a-InZnO (In:Zn = 2:1), O atom (of a hydroxyl; neighbours Zn at 1.96 Å (which has 4 O), In at 2.30 Å (6 O), In at 2.30 Å (5 O); H at 0.975 Å; 0.98 Å from the defect) at interstitial H (charge +1; as a hydroxyl; nearest metals In at 2.6 Å, Zn at 2.6 Å, In at 2.7 Å, In at 2.7 Å and In at 3.0 Å), smeared by 1 eV, energy axis anchored to the peak position measured for ZnO; r2SCAN with a full core hole (remark: not checked against measurements; a learned potential made the glass; includes a lasting rearrangement of the glass); O K-edge XAS peak cross-section (1st of 4 peaks): 1.31 Mb; X-ray absorption cross-section σ at the 2nd of 4 O K-edge peaks: 0.76 Mb; photoabsorption cross-section σ at the 3rd of 4 O K-edge peaks: 0.62 Mb; photoabsorption cross-section σ at O K-edge peak 4 of 4: 0.45 Mb
rutile tin dioxide (P4_2/mnm, #136), Mo_Sn center, charge +1, spin 1/2, about D2h symmetry, nucleus: O with 3 Sn at 2.06 Å, 3.61 Å from the atom with the most spin, mean of 4 alike; r2SCAN on HSE06 geometries; ¹⁷O quadrupole coupling constant: 6.44 MHz; spin-up minus spin-down electron count in the atom's Voronoi cell: 0.001 electrons
zinc blende gallium phosphide (F-43m, #216), Si_Ga–Cd_Ga pair, defect charge 0, Cs point symmetry; PBEsol at r2SCAN's lattice; mean bond length d_Si–P from the defect Si to its 4 nearest P atoms (64-atom host supercell, 1×1×1 k-mesh): 2.284 Å
uncovered (111) face of platinum, surface Pt atom (bonded to H and 9 Pt; 0.1 Å above the adsorbate-free surface's top heavy atom; one of 2 alike) beside reacted dicobalt hexacarbonyl tert-butylacetylene (split into C12H9Co2O6 (on Pt) and H (on Pt)), areal coverage of 0.94 per square nanometer; RPBE ΔSCF on r2SCAN+rVV10 geometries (remark: its lab check passed, but had no case like this; other products may be lower); BE(Pt 4f7/2) relative to the Fermi edge with single-line experimental calibration: 70.89 eV; XPS chemical shift of Pt 4f7/2 from the substrate component: -0.17 eV
pyridine adsorbed on chlorinated α-Al2O3(0001), with 5.1 terminal Cl and 5.1 bridging OH per nm², molecular adsorption, coverage 0.73 nm⁻²; r2SCAN+rVV10 (remark: not checked against measurements; at best metastable, as a reacted form is lower in r2SCAN+rVV10); Ead (negative values indicate attraction to the surface): -1.15 eV
the reaction Si2H6* → SiH3SiH2* + H* on Si-terminated TaSi2(10-12) precovered with 9.2 Cl per nm², 1.53 nm² cell; optB88-vdW//rev-vdW-DF2 (remark: the same calculation in rev-vdW-DF2 missed its lab check on clean surfaces' barriers; the layer has a lower arrangement that the search missed; the surface itself rearranges; counts from the reactant's rearranged layer; the top may be too high, as its layer is in a higher form than the reactant's; may include a further rebuilding of the surface; the layer is metastable; no saddle was found on the path; it binds differently on the clean surface; the clean surface's value is doubtful); gas-referenced peak energy of the proposed pathway relative to that on the bare surface: 2.44 eV
aqueous conversion of [Bi(SO4)2(H2O)6]⁻ (distorted dodecahedral, singlet, ligand bound by 2 sulfuryl O) to [Bi(SO4)2(H2O)5]⁻ (square antiprismatic, singlet, ligand bound by 3 sulfuryl O), balanced by liquid water; ligand, in any protonation state: sulfate; r2SCAN-D4/SMD//B3LYP-D4 with no outer waters (remark: not checked against measurements); standard ΔG at 25 °C: 6.1 kJ/mol
SiH4 on PF3-precovered (2.9 nm⁻²) Ni-terminated δ-Ni2Si(100), b<a<c, 1.05 nm² surface supercell; rev-vdW-DF2; minimum adsorbate–surface Si–Ni distance: 2.29 Å; minimum adsorbate–surface H–Ni distance: 1.55 Å; longest Si-H bond length in the adsorbate: 1.79 Å
B1 lead sulfide, Si_i center; r2SCAN+rVV10 with HSE06 band edges (remark: a further charge may be stable; a lower state may be missing; this method missed its lab check); maximum stable charge state, q_max: 4 e; minimum stable charge q_min: 0.00 e
β-Si3N4(0001) termination carrying 6.0 NH2 + 6.0 NH per nm², C atom (in C6H14O3V; bonded to 3 H and C; one of 4 alike) of the adsorbed product of the step N-H* + VO(OiPr)3 → N-VO(OiPr)2* + iPrOH, areal coverage of 0.67 per square nanometer; HSE06 ΔSCF on r2SCAN+rVV10 geometries (remark: not checked against measurements; the product may have lower forms); core-level C 1s binding-energy shift (relative to C bonded to 3 H and C in gaseous VO(OiPr)3): -1.08 eV
O vacancy with added NH near the interface of amorphous La2O3 on amorphous SiO2, within non-crystalline La2O3, 0.5 Å from interface no. 1; DFT-r2SCAN (remark: one site in one model; a metastable level in HSE06; the passivant doesn't stay bonded at the defect; an unsure charge correction; its depth differs with its charge; the same calculation in HSE06 missed its lab check); (+3/+2) charge transition level above the VBM of amorphous La2O3: 1.09 eV
uncovered (0001) face of ruthenium, N atom (bonded to C and W, and to Ru of the surface) of intact adsorbed W(NtBu)2(NMe2)2, areal coverage of 0.63 per square nanometer; r2SCAN+rVV10 (remark: partly dissociated, with a bond stretched by over 18%; at best metastable, as a reacted form is lower); d_N-C: 1.47 Å; d_N-W: 1.90 Å; d(N–Ru_surf): 2.06 Å; vertical position with respect to the top non-H surface atom prior to adsorption: 2.2 Å